Computed values

Ni₆Fe₃Si₃O₁₆ in C2 / r2SCAN / formation enthalpy: -1.87 eV atom⁻¹
rock-salt strontium monotelluride in Fm-3m / PBE / formation enthalpy: -1.75 eV atom⁻¹